Crystal	Symmetry	Theory	Energy of formation [eV per atom]
Cr6RuRh5	Immm, no. 71	r²SCAN	-0.09